[HSE06 ΔSCF on r2SCAN+rVV10 geometries] fluorinated m-HfO2(001) with 7.6 bridging F/nm², O atom (bonded to C, and to Hf of the surface; one of 2 alike) of intact adsorbed Mo(CO)6, surface concentration Γ = 0.95 nm⁻² (remark: its lab check passed, but had no case like this; one of several forms of this termination; the surface is metastable, as it has a lower form): O 1s binding energy (referenced to the vacuum level of the adsorbate-free surface, calibrated to one measured line) = 539.91 eV, O 1s relative binding energy (substrate line set to zero) = 3.43 eV
[HSE06 ΔSCF on r2SCAN+rVV10 geometries] α-cristobalite SiO2(101) with 4.9 single silanols per nm², O atom (in GeH3O3; bonded to 2 O) of the adsorbed product of the step O-GeH3* + O3 → O-GeH2(OOOH)* (earlier: Ge2H6 binds at O-H and loses GeH3 as GeH4; GeH3 = germyl), coverage 0.61 per nm² (remark: its lab check passed, but had no case like this; the product may have lower forms; less sure, as electrons probably drifted into a level that the hole pulls down): O 1s binding energy (referenced to the vacuum level of the adsorbate-free surface, calibrated to one measured line) = 541.07 eV, O 1s relative binding energy (substrate line set to zero) = 3.12 eV
[HSE06 ΔSCF on r2SCAN+rVV10 geometries] Si(111), with one CH3 on each top Si atom, O atom (in N2O; bonded to N, and to Si of the surface) of reacted N2O (turned into CH3N2O (with CH3 from the slab, on Si)), coverage 0.87 per nm² (remark: other products may be lower): O 1s binding energy (referenced to the vacuum level of the adsorbate-free surface, calibrated to one measured line) = 536.07 eV
[r2SCAN ΔSCF on r2SCAN+rVV10 geometries] hydroxylated wurtzite ZnO(0001) (5.6 bridging OH/nm²), surface O atom (bonded to H and Zn, and to Si of the adsorbate; donating an H bond to O; 0.6 Å above the adsorbate-free surface's top heavy atom) beside intact adsorbed Si2H6, surface concentration Γ = 0.92 nm⁻² (remark: its lab check passed, but had no case like this; the slab has an unscreened polarization field; the slab's own field lowers the top's lines by roughly 0.2 eV against the substrate's; at best metastable, as a reacted form is lower; a bond of the surface opens): O 1s binding energy (referenced to the vacuum level of the adsorbate-free surface, calibrated to one measured line) = 534.74 eV, O 1s relative binding energy (substrate line set to zero) = 1.47 eV, initial-state contribution to the O 1s core-level shift relative to the substrate peak = 0.55 eV
[PBEsol ΔSCF on r2SCAN+rVV10 geometries] bare monoclinic-phase ZrO2 (-111) substrate, surface O atom (bonded to 3 Zr, and to Ga of the adsorbate; 0.6 Å below the adsorbate-free surface's top heavy atom) beside intact adsorbed GaMe3, surface concentration Γ = 0.75 nm⁻² (remark: its lab check passed, but had no case like this): O 1s binding energy (referenced to the vacuum level of the adsorbate-free surface, calibrated to one measured line) = 535.42 eV, O 1s relative binding energy (substrate line set to zero) = 0.08 eV
[PBEsol ΔSCF on r2SCAN+rVV10 geometries] clean hexagonal La2O3(0001), surface O atom (bonded to O and 3 La; 1.5 Å below the adsorbate-free surface's top heavy atom) beside reacted XeF2 (split into Xe (on La) and 2 × F (on La)), surface concentration Γ = 0.83 nm⁻² (remark: its lab check passed, but had no case like this; other products may be lower; a little less sure, as it converged slowly): O 1s binding energy (referenced to the vacuum level of the adsorbate-free surface, calibrated to one measured line) = 536.32 eV